compound & space group & case & measured & method & remark & result \\
\hline
Nd4Al2O9 & P21/c & - & - & G₀W₀@r2SCAN & 4f levels left out & smallest direct energy gap from single-shot GW with r²SCAN orbitals and eigenvalues 6.26 eV; energy of the minimum direct gap above E$_{g}$ in r²SCAN-based G₀W₀ 0.00 eV \\
Sn$_{2}$SiTe$_{6}$ & #1 & - & - & r2SCAN+rVV10 & - & magnetization M 0.00 μB/atom \\
Li$_{6}$Sb$_{2}$O$_{7}$ & #1 & - & - & r2SCAN & - & rigidity modulus 41 GPa; Young's modulus (Y) 102 GPa \\
Ag$_{4}$CdFe$_{2}$SnO$_{8}$ & #12 & - & - & r2SCAN & - & ΔE$_{f}$ -1.07 eV/atom \\
SrScO & P2/m & - & - & PBEsol & the magnetic order is undecided & largest site-resolved magnetic moment 0.09 Bohr magnetons; volume magnetization μ$_{0M}$ 0.01 T; absolute DOS spin polarization at E$_{F}$ 15 %; energy by which FM order is favored over the best competing order 3 meV per magnetic atom \\
Nb$_{5}$Mn$_{4}$Pd & #5 & - & - & r2SCAN & - & magnetization M 0.00 μB/atom \\
Ti6VMn6Fe2Ga2Si & C2/m & - & - & r2SCAN & - & largest site-resolved magnetic moment 2.51 Bohr magnetons; volume magnetization μ$_{0M}$ 0.03 T; absolute DOS spin polarization at E$_{F}$ 12 % \\
Ni$_{3}$AlO$_{6}$ & #146 & - & - & r2SCAN & - & ρ 5.61 g/cc; E$_{coh}$ 5.05 eV/atom; density of states at the Fermi level 0.39 per eV per atom \\
MoSe4 & P21 & - & - & r2SCAN+rVV10 & - & ΔE$_{f}$ -0.41 eV/atom \\
CuCrF8 & I4/m & - & - & r2SCAN+D4 & - & average volume per atom 13.5 Å^3/atom \\
Li2NiO2 & P-3m1 & - & - & r2SCAN+U & - & ΔE$_{f}$ -1.71 eV/atom \\
PdTe$_{6}$O$_{13}$ & #148 & - & - & HSE06+D3 & - & largest site-resolved magnetic moment 1.35 Bohr magnetons; volume magnetization μ$_{0M}$ 0.00 T; energy by which FM order is favored over the best competing order -19 meV per magnetic atom \\
MgScCl$_{4}$ & #164 & element: Sc & - & r2SCAN+U+V & - & mean r2SCAN linear-response U 4.19 eV; metal–ligand ⟨V⟩ (LR, r2SCAN) 0.29 eV \\
Gd$_{2}$Ni$_{2}$O$_{5}$ & #11 & - & - & r2SCAN & - & average volume per atom 11.9 Å^3/atom \\
GeSi$_{2}$O$_{2}$ & #132 & - & - & r2SCAN & - & ΔE$_{f}$ -1.51 eV/atom \\
Mg$_{4}$Si & #166 & - & - & r2SCAN & - & magnetization M 0.00 μB/atom \\
TiBe$_{6}$ & #139 & - & - & r2SCAN & - & ΔE$_{f}$ -0.10 eV/atom \\
InSb (indium monoantimonide) & #164 & - & InSb (cubic, F-43m): formation enthalpy -0.158 eV/atom (298 K) & r2SCAN+rVV10 & - & ΔE$_{f}$ -0.15 eV/atom \\
RuO$_{2}$ (ruthenium oxide) & #87 & - & - & r2SCAN & - & rigidity modulus 38 GPa; Young's modulus (Y) 103 GPa \\
Li$_{2}$Cu$_{2}$O$_{3}$ & #11 & - & - & r2SCAN & - & average volume per atom 9.9 Å^3/atom \\
MgCoO$_{3}$ & #70 & - & - & r2SCAN+U & - & largest site-resolved magnetic moment 0.95 Bohr magnetons; volume magnetization μ$_{0M}$ 0.00 T; energy by which FM order is favored over the best competing order -7 meV per magnetic atom \\
Fe$_{5}$Sn & #164 & - & - & r2SCAN & - & compression modulus 148 GPa \\
SrZr2VN5 & I4/mcm & - & - & r2SCAN & - & magnetization M 0.00 μB/atom \\
Th2Co2In & P4/mbm & - & - & r2SCAN & - & magnetization M 0.00 μB/atom \\